Computed values

Task: estimate the HSE result for Ga-site Si near the a-HfO<sub>2</sub>/a-InGa<sub>3</sub>Zn<sub>2</sub>O<sub>8</sub> interface (0.6 Å deep in the a-InGa<sub>3</sub>Zn<sub>2</sub>O<sub>8</sub> layer measured from interface 2, bonded to 4 O) (remark: one site in one model; shallow levels aren't counted).
Answer: Fermi-level-independent charge state in the band gap of amorphous InGa<sub>3</sub>Zn<sub>2</sub>O<sub>8</sub> 1 e